Computed values

compound; symmetry; functional; result
Bi1 Li2 Tl1; P63/mmc, No. 194; r2SCAN+rVV10; "density 7.87 g/cm³; energy above competing phases 62 meV/atom; cohesive energy 2.40 eV/atom; states at Fermi level 0.07 per eV per atom"
ZrMo2O5; P1; r2SCAN; formation energy -2.48 eV per atom